Computed values

Compound & Symmetry & System & Method & Result \\
\hline
HfTaMoSe$_{6}$ & No. 143 & - & r2SCAN+rVV10 & density 7.46 g cm⁻³; decomposition energy (negative if stable) 82 meV per atom; cohesion energy 5.14 eV/atom; total density of states (TDOS) at E$_{F}$ 0.27 per eV per atom \\
Pb$_{3}$O$_{2}$ & No. 129 & - & r2SCAN+rVV10 & density 9.87 g cm⁻³; decomposition energy (negative if stable) 15 meV per atom; cohesion energy 4.00 eV/atom; total density of states (TDOS) at E$_{F}$ 0.11 per eV per atom \\
Sr$_{2}$Lu$_{2}$O$_{5}$ & No. 166 & spin-paired calculation & r2SCAN & density 7.66 g cm⁻³; cohesion energy 6.36 eV/atom \\
Sr$_{4}$TaP & No. 129 & - & r2SCAN & density 3.65 g cm⁻³ \\